r²SCAN run on PdMg11Y [C2/m] finished: second-order elastic constant C46 = 0.2 GPa
HSE06 run on LiCu3Br4 [I-42m] finished: theoretical minimum vertical gap between the valence and conduction bands = 2.81 eV, theoretical electronic band gap Eg with SOC included = 2.79 eV
r2SCAN+rVV10 run on PuCeAs2 [P4/mmm] finished: magnetization M = 0.0 μB/atom
r2SCAN+rVV10 run on Sn2Te3 [Pnma] finished: occupied Te 5p band centre relative to EF = -2.72 eV
r²SCAN run on Tc3Ta5 [P4/mmm] finished: E_form = -0.5 eV/atom
r2SCAN+rVV10 run on IrY6Te2 [P-62m] finished: N(EF) including spin-orbit coupling = 0.89 per eV per atom
r²SCAN run on GaIrCu2 [P4/mmm] finished: electric field gradient Vzz at Cu = 5.05 ×10²¹ V/m², electric field gradient asymmetry η at the copper nucleus = 0.70, abs(CQ) for Cu = 26.9 MHz, highest nuclear quadrupole resonance frequency of copper = 14.5 MHz, electric field gradient Vzz at Ga = 7.20 ×10²¹ V/m², electric field gradient asymmetry η at the gallium nucleus = 0.00
r²SCAN run on NbMo3Ga2C2 [P3m1] finished: volume-normalised absorption cross-section of a small spherical particle in water over 400–700 nm = 12 μm²/μm³, volume-normalised absorption cross-section of a small spherical particle in water over 700–1350 nm = 4.8 μm²/μm³